Calculated properties

Task: estimate the SCAN result for Ge4Hf2Si2Ta (No. 21).
Answer: density of states within about 0.4 eV of the Fermi level 0.262 states/eV per atom

Task: estimate the r2SCAN+rVV10 result for a substitutional Pb impurity at the Zr site in N4Ti3Zr (No. 221) (substitution level 1/4).
Answer: density of states within about 0.4 eV of the Fermi level 0.406 states/eV per atom

Q: What does r2SCAN+SOC give for CoPW (No. 62)?
A: The density of states within about 0.4 eV of the Fermi level is 0.574 states/eV per atom.

Task: estimate the LDA result for a neutral vacant Ta site in C3HfTa2 (No. 164) (supercell of 24 atoms).
Answer: density of states within about 0.4 eV of the Fermi level 0.255 states/eV per atom

Q: What does r2SCAN give for a substitutional Sn impurity at the Cr site (site 1 of 2) in Cr2N5Ti2Zr (No. 160) (substitution level 1/8)?
A: The density of states within about 0.4 eV of the Fermi level is 0.260 states/eV per atom, the spin polarisation near the Fermi level is -12.51 %, the net spin moment of the cell is 16.59 μB and the largest spin moment on one atom is 2.383 μB.

Q: What does r2SCAN give for a neutral Sr vacancy (17-fold site) in Sr3Zn4Sb4 (C2/m) (33-atom cell)?
A: The density of states within about 0.4 eV of the Fermi level is 0.311 states/eV per atom.

Q: What does PBE give for O4RuTi (No. 65)?
A: The density of states within about 0.4 eV of the Fermi level is 0.532 states/eV per atom, the spin polarisation near the Fermi level is -38.98 % and the largest spin moment on one atom is 0.778 μB.

Q: What does r2SCAN+D3(BJ) give for a substitutional Sb impurity at the Se site (site 2 of 2) in S4Se2Ti2V (No. 156) (substitution level 1/8)?
A: The density of states within about 0.4 eV of the Fermi level is 0.359 states/eV per atom, the spin polarisation near the Fermi level is 34.09 %, the net spin moment of the cell is 4.163 μB and the largest spin moment on one atom is 1.180 μB.

Task: estimate the GFN1-xTB (tight binding) result for a substitutional Re impurity at the Mo site in MoNbS4 (No. 187) (doped at 1 in 4, biaxially strained by +3% in the (0001) plane) (remark: doubtful: it relaxed to a cell whose proportions differ from the given one's by over 8%).
Answer: density of states within about 0.4 eV of the Fermi level 0.626 states/eV per atom

Task: estimate the PBEsol result for Hg2PbSn (No. 65).
Answer: density of states within about 0.4 eV of the Fermi level 0.436 states/eV per atom and highest zone-centre vibration of the computed cell 99.72 cm⁻¹

Q: What does r2SCAN give for neutral Co on the B site (site 2 of 2) in B2CoFe (No. 31) (supercell of 32 atoms) (remark: doubtful)?
A: The density of states within about 0.4 eV of the Fermi level is 0.524 states/eV per atom, the spin polarisation near the Fermi level is -37.17 %, the net spin moment of the cell is 14.29 μB and the largest spin moment on one atom is 2.095 μB.

Task: estimate the LDA result for a neutral Se-on-S antisite (site 3 of 5) in NbMo3S5Se3 (P3m1) (36-atom cell).
Answer: density of states within about 0.4 eV of the Fermi level 0.199 states/eV per atom

Task: estimate the GFN1-xTB (tight binding) result for C3GeSi6 (No. 8).
Answer: density of states within about 0.4 eV of the Fermi level 0.078 states/eV per atom

Q: What does PBEsol give for a neutral vacant Ag site in AgBiK2Sb2 (No. 115) (supercell of 24 atoms) (remark: doubtful)?
A: The density of states within about 0.4 eV of the Fermi level is 0.313 states/eV per atom.

Q: What does r2SCAN+SOC give for Pd4S (No. 114)?
A: The density of states within about 0.4 eV of the Fermi level is 0.552 states/eV per atom.

Task: estimate the LDA result for Hf substituting for Zr in Zr2Si (I4/mcm) (1 in 16).
Answer: density of states within about 0.4 eV of the Fermi level 0.570 states/eV per atom

Q: What does r2SCAN give for Pb (No. 229)?
A: The density of states within about 0.4 eV of the Fermi level is 0.533 states/eV per atom.

Q: What does PBE give for MoRuSi2 (No. 25)?
A: The density of states within about 0.4 eV of the Fermi level is 0.416 states/eV per atom.

Task: estimate the r2SCAN result for a neutral Ni self-interstitial in rhombohedral NiS (supercell of 30 atoms).
Answer: density of states within about 0.4 eV of the Fermi level 0.485 states/eV per atom

Task: estimate the r2SCAN result for a substitutional Sn impurity at the Sb site in β-tin-type InSb (No. 119) (25% Sn doping, -0.8% biaxial strain in the (001) plane).
Answer: density of states within about 0.4 eV of the Fermi level 0.374 states/eV per atom

Q: What does r2SCAN give for a substitutional P impurity at the Se site (3-fold site) in Nb4Se8V (No. 194) (substitution level 1/16)?
A: The density of states within about 0.4 eV of the Fermi level is 0.345 states/eV per atom, the spin polarisation near the Fermi level is 15.85 %, the net spin moment of the cell is 3.702 μB and the largest spin moment on one atom is 1.909 μB.

Task: estimate the PBEsol result for RuNiAgAl2 (I4mm).
Answer: density of states within about 0.4 eV of the Fermi level 0.423 states/eV per atom

Task: estimate the AM05 result for B6La (No. 221).
Answer: density of states within about 0.4 eV of the Fermi level 0.133 states/eV per atom

Q: What does LDA give for C2SiV (No. 186)?
A: The density of states within about 0.4 eV of the Fermi level is 0.532 states/eV per atom.